First-principles data

r2SCAN+rVV10 gives Ca4Pd3Sb8 (P-4m2) an interband ε2 (0.5 eV) of 90, an interband ε2 (0.75 eV) of 58, an interband ε2 (1 eV) of 33, an interband ε2 (1.25 eV) of 20, an interband ε2 (1.5 eV) of 15 and an interband ε2 (2 eV) of 8.0.

DFT-r2SCAN gives La5ZnSi2 (I4/mcm) a resistivity times mean free path along worst axis of 39.4 ×10⁻¹⁶ Ω m² and a spin polarisation of current of -14 %.

DFT-r2SCAN gives Rb4Mg2PbSn (Amm2) an energy of formation of -0.2 eV/atom.

DFT-r2SCAN predicts that RbAcMo2O8 (P4/nnc) has a quadrupole coupling size (O) of 1.41 MHz and a highest NQR line (O) of 0.385 MHz.